monoclinic VSnAs2Cl2 (space group No. 10) / r2SCAN meta-GGA (remark: doubtful: it includes the strain energy of another functional's geometry) / formation energy -0.56 eV per atom
triclinic ordered Na2MgSe0.5S1.5 (space group No. 1) / SevenNet-l3i5 (machine-learned potential) / formation energy -1.12 eV per atom
monoclinic ordered InSe0.625S0.375 (space group No. 8) / r2SCAN+D3(BJ) / formation energy -0.69 eV per atom
SnZnO2 (space group P3m1) / DFT (PBE) / formation energy -1.15 eV per atom
orthorhombic YGaN2 (space group No. 26) / DFT-LDA (remark: doubtful: it includes the strain energy of another functional's geometry) / formation energy -1.40 eV per atom
orthorhombic HfTaTi2Si4 (space group No. 47) / r2SCAN meta-GGA (remark: doubtful: it includes the strain energy of another functional's geometry) / formation energy -0.41 eV per atom
cubic CaMgAgN (space group No. 216) / PET-OMat-S (machine-learned potential) / formation energy 0.22 eV per atom
ZnSiO3 (space group R32) / rSCAN (remark: doubtful: it includes the strain energy of another functional's geometry) / formation energy -2.23 eV per atom; vs lab value: ZnSiO3 (phase not stated): formation enthalpy = -1260 kJ/mol (298 K)
orthorhombic ordered Mg0.5Zn0.5Se0.5Te0.5 (space group No. 25) / PET-OMat-S (machine-learned potential) / formation energy -0.80 eV per atom
FeSbSe4 (space group P-6m2) / DFT-LDA (remark: doubtful: it includes the strain energy of another functional's geometry) / formation energy -0.01 eV per atom
tetragonal Fe3Ag2Co3Ga2 (space group No. 99) / RPBE (remark: doubtful: it includes the strain energy of another functional's geometry) / formation energy 0.02 eV per atom
GaAlO3 (space group R-3) / DFT (PBEsol) / formation energy -2.55 eV per atom
cubic ordered Mg0.5Cd0.5Ga2O4 (space group No. 216) / SevenNet-0+D3(BJ) (machine-learned potential) / formation energy -1.98 eV per atom
tetragonal MnFeNi2 (space group No. 99) / MACE-MPA-0 (machine-learned potential) / formation energy 0.00 eV per atom
orthorhombic ordered In0.5Ga0.5Se0.75Te0.25 (space group No. 42) / PET-OMat-S (machine-learned potential) / formation energy -0.45 eV per atom
trigonal ordered Na0.5Li0.5Se (space group No. 164) / DFT-LDA / formation energy -0.84 eV per atom
Ni4AgCuSb2 (space group Pm) / AM05 (remark: doubtful: it includes the strain energy of another functional's geometry) / formation energy -0.06 eV per atom
eldfellite (NaFeS2O8) / DFT (PBE) (remark: doubtful: it includes the strain energy of another functional's geometry) / formation energy -1.41 eV per atom
monoclinic ordered Mg0.5Cd0.25Zn0.25Te (space group No. 6) / DFT (PBEsol) (remark: doubtful: it includes the strain energy of another functional's geometry) / formation energy -0.58 eV per atom
TiTaNbC3 (space group P-3m1), P-3m1 order with 33% unlike pairs / SCAN (remark: doubtful: it includes the strain energy of another functional's geometry) / formation energy -0.80 eV per atom
rhombohedral Na2NbBiO6 (space group No. 148) / r2SCAN meta-GGA (remark: doubtful: it includes the strain energy of another functional's geometry) / formation energy -1.94 eV per atom
cubic Ge7C (space group No. 215) / DFT (PBE) / formation energy 0.31 eV per atom
tetragonal CsKMgSe2 (space group No. 115) / PET-OMAD-S (machine-learned potential) / formation energy -0.86 eV per atom
orthorhombic Co2NiSi6 (space group No. 65) / DFT (PBEsol) / formation energy -0.54 eV per atom